Simulation summary

PET-MAD corrected by r2SCAN, by classical dynamics run on K₂Cu₉S₆ (Amm2, no. 38), element: Cu, temperature: 600, vacancies: 0 finished: Arrhenius barrier E_act for Cu diffusion in the ideal crystal, by MD with a DFT-corrected force field = 0.18 eV
PET-MAD corrected by r2SCAN+rVV10, by classical dynamics run on KCuSc₂Te₄ (P2/m, no. 10), element: Cu, temperature: 600, vacancies: 0 (remark: the mean slope of a curved Arrhenius plot) finished: Arrhenius barrier E_act for Cu diffusion in the ideal crystal, by MD with a DFT-corrected force field = 0.23 eV
PET-MAD corrected by r2SCAN, by classical dynamics run on TlCu5Se3 (P42/mnm) (remark: the mean slope of a curved Arrhenius plot) finished: Arrhenius barrier E_act for Cu diffusion in the ideal crystal, by MD with a DFT-corrected force field = 0.59 eV
PET-MAD corrected by r2SCAN, by classical dynamics run on KCuSc₂S₄ (R3m, no. 160), element: Cu, temperature: 600, vacancies: 0 finished: Arrhenius barrier E_act for Cu diffusion in the ideal crystal, by MD with a DFT-corrected force field = 0.35 eV